Simulation summary

crystal & system & method & remark & result \\
\hline
T-phase (P4mm) BaTiO$_{3}$ (001) layer between two grounded V (001) contacts & 16 cation planes thick, ending in TiO2 below and BaO above, bcc V strained to fit the film, abrupt single-domain model, polarized away from the top interface, at the interface that the polarization points away from & r2SCAN+rVV10 & not checked against measurements; the electrode is strained by up to 5.9% & areal density of contacts from the film's O to the electrode's V 6.4 per nm²; shortest length of contacts from the film's O to the electrode's V 1.80 Å; mean length of contacts from the film's O to the electrode's V 1.80 Å; areal density of contacts from the film's Ba to the electrode's V 31.8 per nm²; shortest length of contacts from the film's Ba to the electrode's V 2.90 Å; mean length of contacts from the film's Ba to the electrode's V 3.50 Å \\
MFM capacitor at V = 0 (film: Pca21 HfO$_{2}$ (001), both electrodes: V (110)) & 8 cation planes thick, bcc V strained to fit the film, abrupt single-domain model, polarization counted from cubic fluorite, at the interface that the polarization points away from & r2SCAN+rVV10 & not checked against measurements & areal density of contacts from the film's O to the electrode's V 22.9 per nm²; shortest length of contacts from the film's O to the electrode's V 1.98 Å; mean length of contacts from the film's O to the electrode's V 2.08 Å; areal density of contacts from the film's Hf to the electrode's V 33.1 per nm²; shortest length of contacts from the film's Hf to the electrode's V 2.75 Å; mean length of contacts from the film's Hf to the electrode's V 3.43 Å \\
T-phase (P4mm) KNbO$_{3}$ (001) layer between two grounded V (001) contacts & 17 cation planes thick, ending in NbO2, bcc V strained to fit the film, abrupt single-domain model, at the interface that the polarization points away from & r2SCAN+rVV10 & not checked against measurements; the electrode is strained by up to 5.8% & areal density of contacts from the film's O to the electrode's V 12.7 per nm²; shortest length of contacts from the film's O to the electrode's V 1.97 Å; mean length of contacts from the film's O to the electrode's V 1.97 Å; areal density of contacts from the film's Nb to the electrode's V 31.7 per nm²; shortest length of contacts from the film's Nb to the electrode's V 2.88 Å; mean length of contacts from the film's Nb to the electrode's V 3.02 Å \\
Pca2_1 ZrO$_{2}$(111) ferroelectric capacitor with V-terminated VN(111) electrodes under short-circuit boundary conditions & 6 cation planes thick, rock-salt VN strained to fit the film, abrupt single-domain model, polarization counted from cubic fluorite, at the interface that the polarization points away from & r2SCAN+rVV10 & not checked against measurements; the electrode is strained by up to 6.5%; an electrode reconstructed; the film became distorted at an interface & areal density of contacts from the film's O to the electrode's V 24.1 per nm²; shortest length of contacts from the film's O to the electrode's V 2.03 Å; mean length of contacts from the film's O to the electrode's V 2.16 Å; areal density of contacts from the film's Zr to the electrode's V 35.0 per nm²; shortest length of contacts from the film's Zr to the electrode's V 2.73 Å; mean length of contacts from the film's Zr to the electrode's V 3.27 Å \\
a shorted capacitor of polar (Pca21) Hf0.5Zr0.5O2 (111) between V(111) electrodes & 6 cation planes thick, ordered alloy, bcc V strained to fit the film, abrupt single-domain model, polarization counted from cubic fluorite, at the interface that the polarization points toward & r2SCAN+rVV10 & not checked against measurements; an electrode reconstructed & areal density of contacts from the film's O to the electrode's V 11.0 per nm²; shortest length of contacts from the film's O to the electrode's V 1.89 Å; mean length of contacts from the film's O to the electrode's V 2.00 Å; areal density of contacts from the film's Zr to the electrode's V 19.9 per nm²; shortest length of contacts from the film's Zr to the electrode's V 2.75 Å; mean length of contacts from the film's Zr to the electrode's V 3.35 Å \\
T-phase (P4mm) PbTiO$_{3}$ (001) layer between two grounded V (001) contacts & 16 cation planes thick, ending in TiO2 below and PbO above, bcc V strained to fit the film, abrupt single-domain model, polarized toward the top interface, at the interface that the polarization points toward & r2SCAN+rVV10 & not checked against measurements; the electrode is strained by up to 7.9% & areal density of contacts from the film's O to the electrode's V 6.6 per nm²; shortest length of contacts from the film's O to the electrode's V 1.98 Å; mean length of contacts from the film's O to the electrode's V 1.98 Å; areal density of contacts from the film's Pb to the electrode's V 33.2 per nm²; shortest length of contacts from the film's Pb to the electrode's V 2.66 Å; mean length of contacts from the film's Pb to the electrode's V 3.19 Å \\
Pca2_1 HfO$_{2}$(111) ferroelectric capacitor with N-terminated VN(111) electrodes under short-circuit boundary conditions & 6 cation planes thick, rock-salt VN strained to fit the film, abrupt single-domain model, polarization counted from cubic fluorite, at the interface that the polarization points toward & r2SCAN+rVV10 & not checked against measurements; the electrode is strained by up to 7.3%; an electrode reconstructed & areal density of contacts from the film's O to the electrode's V 4.5 per nm²; shortest length of contacts from the film's O to the electrode's V 1.90 Å; mean length of contacts from the film's O to the electrode's V 1.98 Å; areal density of contacts from the film's Hf to the electrode's N 6.7 per nm²; shortest length of contacts from the film's Hf to the electrode's N 2.24 Å; mean length of contacts from the film's Hf to the electrode's N 2.28 Å \\
a shorted capacitor of polar (Pca21) Hf0.5Zr0.5O2 (111) between V-ended VN(111) electrodes & 6 cation planes thick, ordered alloy, rock-salt VN strained to fit the film, abrupt single-domain model, polarization counted from cubic fluorite, at the interface that the polarization points toward & r2SCAN+rVV10 & not checked against measurements; the electrode is strained by up to 6.9%; an electrode reconstructed & areal density of contacts from the film's O to the electrode's V 19.9 per nm²; shortest length of contacts from the film's O to the electrode's V 1.97 Å; mean length of contacts from the film's O to the electrode's V 2.06 Å; areal density of contacts from the film's Hf to the electrode's V 15.5 per nm²; shortest length of contacts from the film's Hf to the electrode's V 2.72 Å; mean length of contacts from the film's Hf to the electrode's V 3.33 Å \\
MFM capacitor at V = 0 (film: Pca21 ZrO$_{2}$ (001), both electrodes: V (110)) & 8 cation planes thick, bcc V strained to fit the film, abrupt single-domain model, polarization counted from cubic fluorite, at the interface that the polarization points away from & r2SCAN+rVV10 & not checked against measurements & areal density of contacts from the film's O to the electrode's V 22.5 per nm²; shortest length of contacts from the film's O to the electrode's V 1.97 Å; mean length of contacts from the film's O to the electrode's V 2.07 Å; areal density of contacts from the film's Zr to the electrode's V 32.5 per nm²; shortest length of contacts from the film's Zr to the electrode's V 2.75 Å; mean length of contacts from the film's Zr to the electrode's V 3.45 Å \\